First-principles data

- gas-phase reaction BMe(NH2)2 → BMe(NH2) + NH2: r2SCAN-D4//PBE0-D3(BJ) (remark: not checked against measurements) bond-breaking enthalpy at 298 K 501.4 kJ/mol
- germanium (Fd-3m), glide on (111) with slip vector 1/6[11-2], glide set, 2% biaxial compressive strain in the slip plane: LDA on r2SCAN geometries (remark: not checked against measurements) γ$_{us}$ (normal relaxation only) 1608 mJ/m², generalized stacking fault energy (GSFE) at the end of the slip path, relaxed only normal to the fault plane 54.5 mJ/m²
- amorphous InGaZnO_x (In/Ga/Zn molar ratio 1/2/1), O atom (bonded to 1 In and 2 Ga; 3.51 Å from the defect) at an O vacancy holding one H (charge -1; as H on metal; the missing O was bonded to 3 In and 1 Ga; nearest metals Ga at 2.3 Å, In at 2.3 Å, In at 2.4 Å, In at 2.5 Å and Zn at 3.1 Å): r²SCAN (remark: such values missed their lab check; a learned potential made the glass; it may ionize in a larger cell; metals trap two of the electrons, and in HSE06 such forms are almost never as stable as charge +1; includes a lasting rearrangement of the glass) C_Q (e²qQ/h) of ¹⁷O 4.32 MHz, η (EFG) 0.89
- scission of CH$_{2}$CHCH$_{2}$* into CH$_{2}$CHCH* and H* on the (100) face of the δ phase of Ni$_{2}$Si terminated by Ni (axes b < a < c): r2SCAN+rVV10//rev-vdW-DF2 (remark: not checked against measurements) reaction energy for separately adsorbed reactants and products 0.54 eV
- Si$_{0.5}$Ge$_{0.5}$(100)-(2×1), one H per dimer atom, with 1.6 H per nm² then replaced by I, reaction H(surface) + HI(g) → I(surface) + H2(g), 1.23 nm^2 surface supercell: rev-vdW-DF2//r2SCAN+rVV10 (remark: r2SCAN+rVV10 missed its lab check on metals; one random arrangement of the alloy) ΔE$_{r}$ averaged over coverage from 0 to this value -1.02 eV, mean differential reaction energy over the coverage step from 0.8 per nm² to this coverage -1.02 eV
- Mo (Im-3m), C trapped at a vacancy, C next to 5 Mo: PBEsol on rescaled r2SCAN geometries (remark: not checked against measurements) ZPE-uncorrected E$_{bind}$(C_i–vacancy) with attraction taken as positive 1.63 eV, vacancy trap binding energy for the carbon interstitial (attraction positive, r2SCAN ZPVE included) 1.65 eV
- ZrO$_{2}$-on-SiO$_{2}$ dielectric stack on the (001) surface of silicon, Si atom (bonded to 1 O at 1.64 Å and 3 Si at 2.33 to 2.44 Å; 0.6 Å into the Si from the Si/SiO2 interface at the channel's lower face) in a stack: r2SCAN ΔSCF on HSE06 geometries (remark: atoms' shifts narrowly missed their lab check; one small model of the interface; the frozen core made Si's shifts 12% too large in test molecules) Si 2p binding energy shift relative to the average inside the Si layer 0.99 eV
- gas-phase reaction Si(NHiPr)(OMe)3 → Si(OMe)3 + NHiPr: PBE0-D3(BJ) d$_{reactant}$(Si-N), leaving ligand 1.693 angstrom, sum of Wiberg-Mayer bond orders to the leaving ligand 0.86, relaxed stretching force constant of the bond being broken 460 N/m, Bader charge of the leaving ligand in the reactant -0.76 e, electronic dissociation energy to unrelaxed fragments 464 kJ/mol